DFT results

| Crystal | Symmetry | System | Method | Remark | Result |
|---|---|---|---|---|---|
| Ca2Ti3O8 | C2/m | Li replacing Ca | r2SCAN with HSE06 band edges | - | (2+/+) double donor level above the valence band 0.81 eV; (2+/+) double donor level below the conduction band 3.60 eV; (+/-) transition level above the valence band 1.02 eV; (+/-) transition level below the conduction band 3.40 eV |
| β-gallium(III) oxide | - | complex of Mg replacing Ga and Sn replacing Ga | HSE | shallow levels aren't counted | highest stable charge state 1 e; minimum stable defect charge q 0 e |
| YbOs2Si2 | I4/mmm | - | r²SCAN | - | cell volume per atom 16.6 A^3/atom |
| Ba7Fe(BO3)6(100) surface | P-1 | outermost layer B, subsurface O and, on the other side, outermost layer Ba, subsurface 2 O | r²SCAN | - | average surface formation energy 0.68 J m-2; mean tensile surface stress τ (in-plane average) 0.5 N/m |